DFT results

[BEEF-vdW] zirconium zinc indium carbide Zr₄ZnInC₂ [P-6m2] (remark: doubtful: it includes the strain energy of another functional's geometry): energy of formation = -0.6 eV per atom